A (100)-oriented surface of C₆MoSi₂Ti₃ (No. 5) (4.8 Å thick film) was studied in PBEsol, where its electron work function equals 4.3 eV.
The (11-20) surface of WC-type NbN (P-6m2) (7.3 Å film) was studied in PBE, where its electron work function equals 3.6 eV. As measured, NbN (phase not stated) has a work function of 3.92 eV.